Calculated properties

crystal; space group; system; functional; remark; isotropic ⁷³Ge hyperfine coupling a [MHz]; axial ⁷³Ge hyperfine coupling b (A∥ = a + 2b) [MHz]
germanium-I; -; complex formed by substitutional Si and a H interstitial (Si_Ge–H_i), at the measured lattice, charge 0, spin 1/2, about C3v symmetry, nucleus: Ge with 4 Ge at 2.43 to 2.45 Å, 6.65 Å from the atom with the most spin, mean of 3 alike; HSE; "this charge is never the stable one; probably depends on the cell's size; the isotropic part lacks core polarization"; -11.6; 0.25
zinc-blende SiGe; F-43m; Zn on Si's site, an ordered alloy, charge -1, spin 1/2, about Cs symmetry, nucleus: Ge with 4 Si at 2.40 to 2.41 Å, 3.89 Å from the atom with the most spin; PBEsol on HSE06 geometries; "probably depends on the cell's size; the isotropic part lacks core polarization"; -2.94; -1.47